Compound & Space group & System & Functional & Remark & Result \\
\hline
YFe$_2$P$_2$ & I4/mmm & fixed YRu$_2$P$_2$ cell & r²SCAN & - & lowest zone-centre optic mode frequency (negative when imaginary) 113.2 cm⁻¹ \\
MgCu$_2$GeSe$_4$ & I$\bar{4}$2m & uniaxial strain ∥ [001]: +3%, transverse dimensions constant & rSCAN & - & calculated minimum direct band gap 0.300 eV \\
Mg$_3$ZnSTe$_3$ & R3m & - & HSE06 & - & calculated bandgap energy 2.5 eV \\
Al$_7$P$_4$Sb$_3$ & R3m & - & r²SCAN & without LO-TO splitting & highest Γ-point phonon frequency 457 cm⁻¹ \\
cobalt monoboride & Cmcm & - & PET-OMat-S (machine-learned potential) & - & lowest zone-centre optic mode frequency (negative when imaginary) 184.8 cm⁻¹ \\
AlSeCl & P3m1 & - & r2SCAN+D3(BJ) & - & volume 26 Å³/atom \\
Y$_3$O & P6$_3$22 & - & r²SCAN & - & volume 23 Å³/atom \\
Pb2TeBr2 & R-3m & on the lattice of Pb2SeBr2 & LDA & without LO-TO splitting & highest Γ-point phonon frequency 155 cm⁻¹ \\